{"compound": "BaCl2·2H2O", "space_group": "P21/c", "method": "r²SCAN", "remark": "without LO-TO splitting", "highest zone-center phonon frequency [cm-1]": 3652}
{"compound": "ZrSnF6", "space_group": "P2/c", "method": "r2SCAN+rVV10", "remark": "without LO-TO splitting", "highest zone-center phonon frequency [cm-1]": 556}
{"compound": "Cs3O3Rh", "space_group": "Cmcm", "method": "r2SCAN+rVV10", "remark": "without LO-TO splitting", "highest zone-center phonon frequency [cm-1]": 718}
{"compound": "Y2GeO5", "space_group": "P21/c", "method": "r²SCAN", "remark": "without LO-TO splitting", "highest zone-center phonon frequency [cm-1]": 835}